First-principles data

compound; symmetry; system; method; formation energy E_f [eV]
C2CuRb; P42/mmc; neutral rubidium self-interstitial, 32-atom cell, μi = μi(pure element); DFT-r2SCAN; 0.29